Simulation summary

We ran r2SCAN meta-GGA on the (110) face of ZrZnN2 (space group #33) (remark: may be polar) and found that its surface energy per unit area is 1.68 J/m2. We ran Boltzmann equation in r2SCAN+rVV10 on Cs4P2Se9 (space group #15) and found that its relative coherence contribution to the lattice thermal conductivity at 300 K (BTE, r2SCAN) is 40.70 %, its ratio of κ_L in the most conductive direction to that in the least conductive at 300 K (Boltzmann transport, r²SCAN) is 1.44, its smallest eigenvalue of the κ_L tensor at 300 K (r2SCAN-BTE) is 0.28 W/m·K, its r2SCAN BTE mode-averaged phonon linewidth normalized by frequency at 300 K is 5.41 % and its average κ_L at 300 K (BTE, r2SCAN) is 0.32 W/m·K. When CdSbSe2Cl (space group #62) is calculated with r2SCAN+rVV10, the shear modulus G is 16 GPa and the Young's modulus is 43 GPa. When In2Au4Pd (space group #65) (start: PBEsol) is calculated with G0W0 from PBEsol, the PBEsol+G0W0 quasiparticle lifetime of electrons 2 eV above the Fermi level is 11.5 fs, the electron λ_inel (2 eV, G₀W₀ on PBEsol) is 12.2 nm, the PBEsol+G0W0 quasiparticle lifetime of holes 2 eV below the Fermi level is 11.3 fs, the hole inelastic mean free path at 2 eV (G0W0 on top of PBEsol) is 2.7 nm and the electron λ_inel (5 eV, G₀W₀ on PBEsol) is 3.3 nm. When Sn5Te6 (space group #12) (temperature: 300) is calculated with Boltzmann equation in the hybrid HSE06 (remark: without scattering by electrons; metallic, and in good metals electrons carry most of the heat; the lattice part leaves out scattering by electrons, so may be too high), the HSE06 lattice thermal conductivity κ_lat at 300 K, averaged over x, y and z is 1.03 W/m·K, the smallest eigenvalue of κ_lat (HSE06, phonon BTE, T = 300 K) is 0.86 W/m·K and the κ_L,max/κ_L,min at 300 K (HSE06, BTE) is 1.51. We ran r2SCAN meta-GGA on half-Heusler ScPtSb (space group F-43m) and found that its volume per atom is 21.4 Å³/atom. When the (010) face of Ag2Se3 (space group #43) is calculated with r2SCAN+rVV10, the surface energy per unit area is 0.35 J/m2. When the (111) face of Ni5TiSc4 (space group #123) (NSP calculation) is calculated with r2SCAN meta-GGA, the work function Φ is 3.51 eV.